{"formula": "Zr2NiZn3", "sg": "P63/mmc", "xc": "AM05", "remark": "doubtful: it includes the strain energy of another functional's geometry", "formation energy from the elements [eV per atom]": -0.36}
{"formula": "Rh2CoSe6", "sg": "C2/m", "xc": "DFT-HSE06", "remark": "doubtful: it includes the strain energy of another functional's geometry", "formation energy from the elements [eV per atom]": -0.48}
{"formula": "MoRu4Ni3", "sg": "Pmm2", "xc": "DFT-r2SCAN", "formation energy from the elements [eV per atom]": 0.13}
{"formula": "TaNb3Ni12", "sg": "Immm", "xc": "DFT-r2SCAN", "formation energy from the elements [eV per atom]": -0.30}